1. Ag$_3$Zn$_2$Ga$_3$ in #2: r2SCAN meta-GGA mean Bader atomic volume of silver 18.5 Å³, mean Bader atomic volume of zinc 14.3 Å³, mean Bader atomic volume of gallium 16.5 Å³
2. Zr$_3$Ta$_2$C$_5$ in #166: r2SCAN meta-GGA mean Bader atomic volume of zirconium 11.2 Å³, mean Bader atomic volume of tantalum 11.2 Å³, mean Bader atomic volume of carbon 13.2 Å³
3. V2F7 in C2/c: r²SCAN+U mean Bader atomic volume of vanadium 7.2 Å³, mean Bader atomic volume of fluorine 14.9 Å³
4. K$_2$TiTeS$_2$ in #63: r²SCAN+rVV10 mean Bader atomic volume of potassium 21.9 Å³, mean Bader atomic volume of titanium 10.1 Å³, mean Bader atomic volume of tellurium 53.3 Å³, mean Bader atomic volume of sulfur 31.1 Å³
5. IrPSe in #31: r2SCAN meta-GGA mean Bader atomic volume of iridium 17.3 Å³, mean Bader atomic volume of phosphorus 14.9 Å³, mean Bader atomic volume of selenium 19.0 Å³
6. Mn2(PO4)3 in R-3: r²SCAN+U mean Bader atomic volume of manganese 6.5 Å³, mean Bader atomic volume of phosphorus 2.8 Å³, mean Bader atomic volume of oxygen 14.7 Å³
7. K2Sc2ZrS6 in C2/m: r²SCAN+rVV10 mean Bader atomic volume of potassium 21.2 Å³, mean Bader atomic volume of scandium 10.1 Å³, mean Bader atomic volume of zirconium 12.3 Å³, mean Bader atomic volume of sulfur 31.3 Å³
8. Sm$_2$Zn(SO$_4$)$_2$(TeO$_3$)$_2$ in #2: r2SCAN meta-GGA mean Bader atomic volume of samarium 15.1 Å³, mean Bader atomic volume of zinc 8.5 Å³, mean Bader atomic volume of tellurium 19.4 Å³, mean Bader atomic volume of sulfur 3.5 Å³, mean Bader atomic volume of oxygen 15.1 Å³